DFT results

According to DFT (r2SCAN), YbNb(BO3)2 (#148) has an Yb spin moment magnitude (with SOC) of 0.33 μB, a Nb spin moment magnitude (with SOC) of 0.74 μB and a net spin moment with SOC of 1.11 μB per formula unit.

At the r2SCAN+U level, Bi2MnF8 (#12) shows an occupation n_2p per F atom of 5.7 and a normalized first moment of the occupied F 2p projected density of states about the VBM of -3.32 eV.